Calculated properties

monoclinic Ba₃Sc₂Bi₄ (C2/m) was studied in r2SCAN+rVV10, where its bulk modulus K equals 28 GPa.
Within HSE06, CdCl2-type NiO₂ is found to have a calculated minimum direct band gap of 2.89 eV and a bandgap calculated with spin–orbit coupling (SOC) of 2.57 eV.
The 119Sn Mössbauer spectrum of Au2InSn (Pm) was studied in r2SCAN, where its Sn IS vs. CaSnO₃ or SnO₂ equals 2.41 mm/s, its Mössbauer quadrupole splitting of tin equals 0.37 mm/s, its EFG V_zz (Sn) equals -4.32 ×10²¹ V/m² and its quadrupole asymmetry parameter for tin equals 0.43.
Within r2SCAN+U shifted to the HSE06 gap, cubic Sr₂NiHfO₆ (Fm3̄m) is found to have a zero-frequency electronic refractive index of 2.43, a high-frequency relative permittivity of 5.92, a real part of the complex refractive index at 589 nm of 2.71, a direct optical absorption onset E_onset at 1 μm⁻¹ of 2.74 eV, a calculated absorption threshold measured from the band-gap energy of 0.44 eV and a direct optical absorption onset E_onset at 10 μm⁻¹ of 2.80 eV.
orthorhombic La₂Zn₂O₅ (Pnma) was studied in r2SCAN, where its number of 2p electrons per oxygen atom in filled states equals 5.0 and its occupied O 2p band centre relative to the VBM equals -3.18 eV.
Within r2SCAN, tetragonal Fe₆GaSi (P4/mmm) is found to have a Ga local moment of -0.09 Bohr magnetons and a Si local moment of -0.09 Bohr magnetons.
Within r2SCAN+U, monoclinic SrMn₄O₈ (C2/m) is found to have an effective mass of electrons of 1.80 m₀.
Within r2SCAN + spin-orbit coupling, monoclinic PbInSe₂Br (P2₁/m) is found to have a valence-band spin splitting Δ_v of 0.00 meV, a coefficient α of the SOC-induced valence-band spin splitting of 0.00 eV Å, a conduction-electron spin splitting of 0.00 meV and a spin-splitting strength α in the conduction band of 0.00 eV Å.
Within r2SCAN, tetragonal La₂Zn₄In₃Ga (P4̄m2) is found to have an imaginary part of the dielectric constant due to interband transitions at 0.5 eV of 39, an imaginary part of the dielectric constant due to interband transitions at 0.75 eV of 33, an imaginary part of the dielectric constant due to interband transitions at 1 eV of 30, an imaginary part of the dielectric constant due to interband transitions at 1.25 eV of 27, an imaginary part of the dielectric constant due to interband transitions at 1.5 eV of 26 and an imaginary part of the dielectric constant due to interband transitions at 2 eV of 24.
Within r2SCAN+rVV10, tetragonal Sr₄Sb₂N (I4/mmm) is found to have a density of states at the Fermi energy of 0.50 per eV per atom.
tetragonal Y₂CuAg (P4/mmm) was studied in r2SCAN, where its volume equals 22.3 Å3/atom.
orthorhombic YScIr₂Ge₄ (Immm) was studied in r2SCAN, where its imaginary part of the dielectric constant due to interband transitions at 0.5 eV equals 44, its imaginary part of the dielectric constant due to interband transitions at 0.75 eV equals 32, its imaginary part of the dielectric constant due to interband transitions at 1 eV equals 24, its imaginary part of the dielectric constant due to interband transitions at 1.25 eV equals 18, its imaginary part of the dielectric constant due to interband transitions at 1.5 eV equals 16 and its imaginary part of the dielectric constant due to interband transitions at 2 eV equals 15.